amorphous Al2O3 with 7.2 OH per nm², reaction [C2H5S]* + Mo(CO)6 → [C2H5S]Mo(CO)5* + CO at a full inhibitor layer of ethanethiol (bound by EtSH + OH* → C2H5S* + H2O; 4.5 per nm²), less one molecule per cell,, 1.11 nm² cell
functional: optB88-vdW//r2SCAN+rVV10
remark: not checked against measurements; one patch of a glass that a learned potential made; the slab has a lower form
transition-state energy referenced to the reactants at infinite separation: 0.47 eV
activation energy from the adsorbed state: 1.30 eV
reaction energy to the adsorbed products, relative to the separated reactants: -0.19 eV
reaction energy from the separated reactants to the separated products: 0.08 eV

clean (0001) facet of Ru, reaction Ru(dmbd)(CO)3 → C9H9O3Ru* + H* (by C-H scission; Ru(dmbd)(CO)3 = tricarbonyl(2,3-dimethylbutadiene)ruthenium) at a full inhibitor layer of acetic acid (bound by AcOH → C2H3O2* + ½ H2; 7.6 per nm²), less one molecule per cell,, slab cell with a surface area of 1.57 nm²
functional: r2SCAN+rVV10
remark: not checked against measurements
transition-state energy referenced to the reactants at infinite separation: 1.53 eV
activation energy from the adsorbed state: 2.06 eV
transition-state destabilization by the inhibitor (positive if raised), inhibited minus uninhibited surface at their respective best sites: 5.38 eV

a-Si<sub>3</sub>N<sub>4</sub> surface bearing 4.3 NH<sub>2</sub> groups and 4.3 NH groups per nm², reaction [C5HF6O2]* + MoCl5 → Cl* + [C5HF6O2]MoCl4 at a full inhibitor layer of hexafluoroacetylacetone (enol) (bound by Hhfac + NH2* → C5HO2F6* + NH3; 1.7 per nm²), slab cell with a surface area of 1.16 nm²
functional: optB88-vdW//r2SCAN+rVV10
remark: not checked against measurements; a higher saddle may lie on the way; its edge-sharing tetrahedra may be unusually reactive; one patch of a glass that a learned potential made; the slab has a lower form
transition-state energy referenced to the reactants at infinite separation: 1.52 eV
activation energy from the adsorbed state: 2.32 eV

amorphous SiO2 with 4.1 OH per nm², reaction [C4H12NSi]* + Mo(C6H6)2 → [C4H12NSi]Mo(C6H6)* + C6H6 at a full inhibitor layer of bis(dimethylamino)dimethylsilane (bound by SiMe2(NMe2)2 + H* → SiC4H12N* + C2H7N; 2.1 per nm²), less one molecule per cell,, 1.45 nm² cell
functional: r2SCAN+rVV10
remark: not checked against measurements; a structure isn't fully relaxed; from a constrained structure, not a true saddle; one patch of a glass that a learned potential made; the reference layer relaxed to a lower form; the slab has a lower form
transition-state energy referenced to the reactants at infinite separation: 1.92 eV

clean (110) facet of W, reaction Hf(NMe2)4 → Hf(NMe2)3* + NMe2* (Hf(NMe2)4 = tetrakis(dimethylamido)hafnium) at a full inhibitor layer of diethyl sulfide (bound by Et2S → C2H5S* + C2H5*; 2.7 per nm²), slab cell with a surface area of 1.48 nm²
functional: optB88-vdW//r2SCAN+rVV10
remark: not checked against measurements; the inhibitors move aside, over an unknown barrier
transition-state energy referenced to the reactants at infinite separation: 1.63 eV
activation energy from the adsorbed state: 2.56 eV
transition-state destabilization by the inhibitor (positive if raised), inhibited minus uninhibited surface at their respective best sites: 4.59 eV
reaction energy to the adsorbed products, relative to the separated reactants: 1.06 eV